DFT results

crystal	space group	functional	E_form [eV atom⁻¹]	observed
cubic Co₂MnIn	Fm3̄m, No. 225	DFT-r2SCAN	0.0	-
orthorhombic Cd(NH₃)₂Br₂	Cmm2, No. 35	HSE06+D3	-0.6	Cd(NH3)2Br2 (phase not stated): formation enthalpy = -131.5 kcal/mol (298 K)
BaZn2V2O8	P-3	DFT-r2SCAN	-2.5	-
tetragonal Mn₃CuAu	P4/nmm, No. 129	DFT-r2SCAN	-0.2	-
monoclinic TeSe₂	C2, No. 5	DFT-r2SCAN	0.0	-
cubic AuPbBi	F4̄3m, No. 216	DFT-PBEsol	-0.1	-
Li2Pb2O5	C2/m	DFT-r2SCAN	-1.3	-
Y3C3SCl	C2/m	r²SCAN+rVV10	-1.4	-
Pb3O2(SO4)	P21/m	r²SCAN+rVV10	-1.5	formation enthalpy = -334.4 kcal/mol (298 K)
PbNbSe2	P-6m2	r²SCAN+rVV10	-0.8	-
trigonal NbSeS	P3̄m1, No. 164	r²SCAN+rVV10	-1.1	-
hexagonal Hf₄AsSe₃	P6̄m2, No. 187	DFT-PBEsol	-1.2	-
MgSiO3	Pbca	DFT-r2SCAN	-3.1	formation enthalpy = -1549 kJ/mol (enstatite, 298 K)
triclinic HeHg₂SbF₆	P1̄, No. 2	r²SCAN+rVV10	-1.8	-
orthorhombic magnesium rubidium phosphate	Pna2₁, No. 33	r²SCAN+rVV10	-2.7	-
monoclinic BaHf(AsO₄)₂	C2/m, No. 12	DFT-r2SCAN	-2.4	-